Simulation summary

crystal; functional; remark; electron Schottky barrier [eV]; hole Schottky barrier [eV]
cubic TiN(100)/chalcopyrite AgInTe₂(001); r2SCAN+rVV10 with HSE06 band edges; this method failed a lab check: a barrier's change between two metals on one substrate; 0.80; 0.00
LaSi/ZnTe(110) Schottky junction; r2SCAN with HSE06 band edges; "this method failed a lab check: a barrier's change between two contacts on one III–V crystal; this method failed a lab check: a barrier's change between two nitrides or other such compounds on Si or Ge"; 0.54; 1.42